Computed values

InGaZnO4 with an amorphous structure, O atom (neighbours Ga at 1.85 Å (which has 3 O), Zn at 1.87 Å (4 O), In at 2.05 Å (5 O); 3.52 Å from the defect) at an O vacancy holding one H (charge -1; as H on metal; the missing O was bonded to 1 In, 2 Ga and 1 Zn; nearest metals Zn at 1.9 Å, Ga at 1.9 Å, In at 2.5 Å, Ga at 2.9 Å and Ga at 3.1 Å) by LAK on r²SCAN geometries (remark: such values missed their lab check; a learned potential made the glass; it may ionize in a larger cell; metals trap two of the electrons, and in HSE06 such forms are almost never as stable as charge +1; includes a lasting rearrangement of the glass; the sign means little, as η is near 1) → C_Q (e²qQ/h) of ¹⁷O 4.13 MHz, EFG asymmetry parameter η 0.90
an extra Pt atom in amorphous Al2O3, charge +4, mean over cells' lowest sites by DFT (r2SCAN) (remark: this method missed its lab check; a learned potential made the glass; charge or spin leaves the guest in some cells; an electronic state is unsure) → shortest Pt–X distance (X = any atom) 1.98 Å
the gas-phase protolysis MoO2(acac)2 + HCOOH → MoO2(HCOO)(acac) + Hacac, Hacac: acetylacetone (enol), acac: acetylacetonate by ωB97X-D3(BJ) → reacting Mo-O bond length in reactant 1 2.00 Å, first-reactant Mayer bond order for the Mo–O bond that undergoes reaction 0.95, q_Hirshfeld(Mo) in the first reactant 0.93 e, reacting H-O bond distance in reactant 2 0.97 Å, Mayer's bond order for the reacting hydrogen-oxygen bond in the second-listed reactant 0.95
amorphous In-Ga-O with In:Ga = 1:2, O atom (bonded to 1 In and 3 Ga; 3.44 Å from the defect) at an O vacancy (charge 0; the missing O was bonded to 1 In and 2 Ga; nearest metals Ga at 1.6 Å, In at 1.7 Å, Ga at 1.9 Å, Ga at 3.0 Å and Ga at 3.4 Å) by LAK on r²SCAN geometries (remark: such values missed their lab check; a learned potential made the glass) → C_Q (e²qQ/h) of ¹⁷O 1.94 MHz